We ran r²SCAN on Ba1 O2 Sr1 Te2 Zn2 (space group P3m1) and found that its mean longitudinal polar phonon is 32 meV.
We ran r²SCAN on maleevite (BaSi2B2O8) (300 K) and found that its lattice thermal conductivity is 4.6 W/(m K), its isotopically pure lattice thermal conductivity is 4.7 W/(m K), its lattice thermal conductivity in 100 nm grains is 3.2 W/(m K), its lattice thermal diffusivity is 2.2 mm²/s, its isochoric heat capacity is 2.05 MJ/(m³ K) and its heat capacity weighted anharmonic linewidth percent of frequency is 1.2.
When the 3d core orbital of molybdenum in Mo1 Se16 W7 (space group P-6m2) (reference: molybdenum, in space group 229) is calculated with r²SCAN, the binding energy from the valence band top is 228.22 eV, the binding energy shift is 0.32 eV, the initial state part of the shift is 0.19 eV and the screening part of the shift is 0.13 eV.
When holes in the valence band of Bi1 F1 O3 S1 (space group P2_1/m) is calculated with HSE06 + spin-orbit coupling, the highest power factor over relaxation time (300 K) is 13 ×10¹⁰ W/(m K² s), the highest power factor over relaxation time (600 K) is 26 ×10¹⁰ W/(m K² s) and the highest power factor over relaxation time (900 K) is 33 ×10¹⁰ W/(m K² s).
When Ag2 Al2 Se1 Te3 (space group C2) is calculated with r²SCAN+rVV10 and r²SCAN, the largest shear thickness coupling k2 is 1.6 %, the largest clamped film e31f is 0.18 C/m² and the largest harvesting figure is 0.4 GPa.
When electrons in BaCu2F8 (space group C2) is calculated with HSE06 + spin-orbit coupling (remark: The electrons are so heavy that they may hop rather than move in bands, which the calculation assumes), the Seebeck coefficient at 300 K (doping 1e+18 per cm³) is -808 μV/K, the Seebeck coefficient at 300 K (doping 1e+19 per cm³) is -610 μV/K, the Seebeck coefficient at 300 K (doping 1e+20 per cm³) is -411 μV/K and the Seebeck coefficient at 300 K (doping 1e+21 per cm³) is -211 μV/K.
We ran r²SCAN+U on Sr3Cr(BO3)3 (space group R-3) (at 600 K) and found that its lattice thermal conductivity (a) is 1.6 W/(m K), its lattice thermal conductivity (b) is 1.6 W/(m K) and its lattice thermal conductivity (c) is 2.3 W/(m K).
We ran r²SCAN and r²SCAN+rVV10 on Bi3 O2 Se3 (space group I4/mmm) (remark: has imaginary modes) and found that its electronic permittivity is 14.5, its ionic permittivity is 102, its refractive index is 3.81, its birefringence is 0.999, its reflectance below the gap is 0.341 and its electronic polarisability is 35.3 Å³ per formula unit.